Q: What does r²SCAN on r²SCAN+rVV10 geometries give for an N atom (in C2H10HfN3; bonded to 2 H and Hf; one of 2 alike) of the adsorbed product of the step N-Hf(NH2)(NMe2)2* + NH3 → N-Hf(NH2)2(NMe2)* + HNMe2 (earlier: Hf(NMe2)4 binds at N-H and loses NMe2 as HNMe2, then NH3 replaces the grafted group's NMe2 with NH2, releasing HNMe2) on Si3N4(0001) (β phase, NH2: 6.0 nm⁻², NH: 6.0 nm⁻²) (surface coverage 0.67 nm⁻²) (remark: the product may have lower forms)?
A: The atoms-in-molecules (AIM) charge on N in the ground state is -1.40 e, the QTAIM charge of N in the presence of the core hole, including the hole's charge is -1.27 e, the Bader electrons gained by the adsorbate upon core-hole creation (overestimates the charge transfer) is 0.16 and the range of initial-state N 1s core-level shifts among like atoms (max − min) is 0.20 eV.